DFT results

At the DFT-PBEsol level, monoclinic ordered AlAs0.25Sb0.75 (space group #8) (under biaxial strain of -0.75% in the (010) plane) shows a lattice parameter a of 14.06 Å, a b-axis lattice constant of 4.302 Å, a cell parameter along the c axis of 7.346 Å, a volumetric mass density of 4.160 g/cm³, a mean nearest-neighbour distance of 2.559 Å and a smallest first-neighbour distance of aluminum of 2.463 Å. According to PW91, BiTaO4 (space group I41/a) has a relative energy E_rel (reference: Cmmm structure) of -136.0 meV/atom. According to MACE-MPA-0 (machine-learned potential), hexagonal tantalum tin oxide (Ta3SnO6) (space group #193) (remark: without LO-TO splitting) has a maximum zone-center phonon frequency (no LO-TO splitting) of 565 cm^-1. At the SevenNet-0 (machine-learned potential) level, orthorhombic ordered Mg0.5Zn0.5O (space group #26) shows a volume per atom of 12.3 Å3/atom. At the r2SCAN+rVV10 level, ZrTiCo2Bi2 (space group P-4m2) shows a volume per atom of 18.6 Å3/atom. According to DFT-PBE, CoCuGeSi (space group Pm) (-1.6% uniaxial strain along [010]) has a volume per atom of 13.5 Å3/atom. At the AM05 level, Si-II shows a bulk modulus B0 of 116 GPa. Measurements on Si (cubic, Fd-3m) find a bulk modulus of 100 GPa. At the DFT-PBE level, cubic ZnCNi3 (space group #221) (constrained to the MgCNi3 lattice) shows a net magnetization of 0.00 μ_B/atom. According to DFT (LDA), trigonal VPbSSe3 (space group #156) (constrained to the VSnSSe3 lattice) has a net magnetization of 0.15 μ_B/atom. At the MACE-MPA-0 (machine-learned potential) level, YPbPS (space group P4/mmm) (remark: without LO-TO splitting) shows a maximum zone-center phonon frequency (no LO-TO splitting) of 205 cm^-1. At the DFT-PBEsol level, a 2D sheet of HfZrSe2Te2 (biaxially strained in plane by -1.5%) shows a mean nearest-neighbour distance of 2.712 Å, a thickness between the outermost atoms of 3.430 Å, a smallest first-neighbour distance of tellurium of 2.875 Å and a distance from tellurium to the furthest atom in its first coordination sphere of 2.891 Å. According to DFT-PBE, tetragonal copper iron carbide (CuFe7C2) (space group #123) (under biaxial strain of -1.5% in the (001) plane) has a net magnetization of 1.31 μ_B/atom. At the DFT-PBE level, hcp Tm (space group #194) (under biaxial strain of +1.5% in the (0001) plane) (remark: doubtful: the result may have an error that comes from the set-up or the analysis) shows an electronic DOS in a window of about ±0.2 eV centered on the Fermi energy of 10.84 states/eV per atom, a mean carrier speed at the Fermi energy of 0.344 10⁵ m/s and a spin polarization near the Fermi level of -91.92 %. According to rev-vdW-DF2, trigonal ordered Sb2Se0.5S0.5 (space group #164) has a ΔEf of -0.11 eV per atom. According to SevenNet-l3i5 (machine-learned potential), orthorhombic Si2As2O (space group #36) (remark: without LO-TO splitting) has a maximum zone-center phonon frequency (no LO-TO splitting) of 787 cm^-1. At the rSCAN level, Ca2ScNbO6 (space group Pmm2) shows a ΔEf of -3.33 eV per atom. At the DFT-PBE level, rhombohedral indium gallium aluminum oxide (In2GaAlO6) (space group #146) (under biaxial strain of +1.6% in the (0001) plane) shows a me* of 0.20 mₑ. According to DFT-PBEsol, tetragonal intermetallic SrSnPb2 (space group #123) (pressure: 1.5 GPa) (remark: doubtful) has an electronic DOS in a window of about ±0.2 eV centered on the Fermi energy of 0.327 states/eV per atom and a mean carrier speed at the Fermi energy of 4.969 10⁵ m/s. At the DFT (r2SCAN) level, Hf2ZrNbSi4 (space group Pmmm) (at 12 GPa) shows an electronic DOS in a window of about ±0.2 eV centered on the Fermi energy of 0.437 states/eV per atom. At the DFT-PBE level, orthorhombic cesium gold silver chloride (CsAuAgCl3) (space group #40) (under biaxial strain of +3.6% in the (001) plane) shows a hole conductivity effective mass (directional harmonic mean) of 3.861 mₑ, a strain energy of 2.785 meV/atom and an average in-plane stress (tensile positive) of 0.321 GPa. According to DFT-PBEsol, a 2D sheet of cadmium iodide (CdI2) (biaxially strained in plane by +3%) has an electron affinity (EA) of 3.95 eV. At the rigid-ion Morse (force field) level, orthorhombic ordered Ge0.5Si0.5O2 (space group #65) (ε_[001] = -1%, uniaxial) shows a softest optical mode frequency at q = 0 (negative if unstable) of 215.7 cm^-1. According to WC, tetragonal intermetallic TaNi3 (space group #139) (constrained to the TaPd3 lattice) has a net magnetization of 0.00 μ_B/atom. According to RPBE, cubic NaSbF6 (space group #225) (ε_[110] = +1.6%, uniaxial) has a me* of 0.96 mₑ. According to PET-OMAD-S (machine-learned potential), tetragonal intermetallic NbMoRu2 (space group #123) (remark: without LO-TO splitting) has a maximum zone-center phonon frequency (no LO-TO splitting) of 212 cm^-1. At the DFT-PBE level, cubic iridium magnesium nitride (Ir3MgN) (space group #221) shows a volume per atom of 13.8 Å3/atom. At the DFT (r2SCAN) level, trigonal yttrium aluminum nitride (YAl5N6) (space group #164) (pressure: 12 GPa) shows a lattice parameter a of 2.918 Å, a cell parameter along the c axis of 14.37 Å, a volumetric mass density of 4.825 g/cm³, a mean nearest-neighbour distance of 2.045 Å, a smallest first-neighbour distance of nitrogen of 2.010 Å and a distance from nitrogen to the furthest atom in its first coordination sphere of 2.270 Å. According to hybrid DFT (HSE06), BaAuInAs2 (space group P3m1) (+1.5% uniaxial strain along [0001]) has a calculated band gap of 0.00 eV. At the DFT-PBEsol level, monoclinic ordered Hf0.5Ti0.5O2 (space group #4) (under biaxial strain of -1.6% in the (001) plane) shows a strain energy of 7.551 meV/atom and an average in-plane stress (tensile positive) of -7.077 GPa. According to GW (G₀W₀@PBE), monoclinic Sc2GeSiO7 (space group #8) has a calculated Eg^dir of 7.190 eV. At the DFT-PBE level, hexagonal tantalum nitride (TaN) (space group #194) shows an electronic DOS in a window of about ±0.2 eV centered on the Fermi energy of 0.259 states/eV per atom. According to WC, In3GaP2As2 (space group Cm) (-1.6% biaxial strain in the (010) plane) has a calculated band gap of 0.20 eV.